First-principles data

gaseous N2H⁺, singlet, cation of: diazenyl radical by ωB97X-D3(BJ) → N–N interatomic distance 1.086 Å, N–H bond length 1.038 Å, H-N-N angle 180 degrees
Al1 Co1 (Pm-3m, No. 221), suspended 1.27 nm diameter [100]-oriented nanowire, 32 atoms per unit cell, composition Al16Co16, T = 300 K, transport along the wire axis by RPBE on rescaled PBEsol geometries (remark: not checked against measurements) → Sharvin conductance 9.83 G₀, area-normalized ballistic conductance 0.577 ×10¹⁵ S/m², ballistic conductance per area normalized to the bulk value 1.23, σ/σ_bulk (same constant τ) 0.875, majority-spin fraction of the ballistic conductance 54 %